{"compound": "single Cl-for-Si substitution 0.3 Å under the mixed Ni–Si termination of NiSi(111)", "system": "cell edges b₀ < a₀ < c₀, Cl sits off the site in the optimized structure", "method": "RPBE on rescaled rev-vdW-DF2 geometries", "remark": "the same calculation in rev-vdW-DF2 missed its lab check on pure metals", "substitution energy (Cl taken from gaseous HCl minus ½ H2, Si returned to solid Si) [eV]": 0.32, "segregation energy (from the like site 4.9 Å deep, negative if this site is favored) [eV]": -3.18}
{"compound": "Rh on W's site in amorphous Ru46W28N26", "system": "mean over sites", "method": "DFT-r2SCAN", "remark": "not checked against measurements; a learned potential made the glass; only 2 sites gave a value", "substitution energy (against bulk Rh and bulk W) [eV]": 0.89}